Simulation summary

PBEsol predicts that Hg<sub>3</sub>STe<sub>2</sub> (P3m1, trigonal) has an elastic constant C44 of 11.74 GPa, a Poisson's ratio (Hill average) of 0.365, a longitudinal speed of sound in a polycrystal of 2.837 km/s, a transverse speed of sound in a polycrystal of 1.309 km/s and an elastic Debye temperature of 139.2 K.